Computed values

Rb6BaBr8 (Fm-3m); r2SCAN+SOC; r2SCAN+SOC band gap 4.98 eV
PbFeMo2O8 (C2/m); r2SCAN+U; electron occupation of the 4d subshell per molybdenum atom 3.4; occupied Mo 4d band center relative to the valence band maximum -5.71 eV; electron occupation of the 2p subshell per oxygen atom 4.8; occupied O 2p band center relative to the valence band maximum -4.17 eV
SrZnIn2 (Cmcm); DFT (r2SCAN); average Sr Bader charge 1.38 e; average Zn Bader charge -0.44 e; average In Bader charge -0.47 e
LuCoO3 perovskite; r2SCAN+U; main component Vzz of the EFG tensor at Lu -16.6 ×10²¹ V/m²; EFG asymmetry (Lu) 0.28; Lu quadrupolar coupling constant CQ (absolute value) 1397 MHz; highest Lu NQR frequency 297 MHz; main component Vzz of the EFG tensor at Co 1.67 ×10²¹ V/m²; EFG asymmetry (Co) 0.98